- SiP [P-3m1], neutral Si self-interstitial (Si$_{i}$), 36-atom simulation cell, P-rich chemical potentials: r2SCAN+rVV10 (remark: doubtful: it includes the strain energy of another functional's geometry) defect formation enthalpy ΔH$_{f}$ 3.36 eV
- lacunar spinel Nb$_{4}$GaS$_{8}$, neutral O in an interstitial position (O$_{i}$), 26-atom host supercell, chemical potentials taken from the elemental phases: r²SCAN (remark: doubtful: it includes the strain energy of another functional's geometry) defect formation enthalpy ΔH$_{f}$ -0.22 eV